Crystal & Symmetry & System & Functional & Remark & Result \\
\hline
Cl1 O2 Rb1 & Cmcm & - & DFT (PBEsol) & without LO-TO splitting & ω_max(Γ) 803 1/cm \\
Nb1 Ta3 & P4/mmm & keeping the NbMo3 lattice & DFT (PBEsol) & - & mean distance to the closest neighbouring atom 2.738 Å; average of the 8 shortest interatomic distances from the Ta site 2.738 Å \\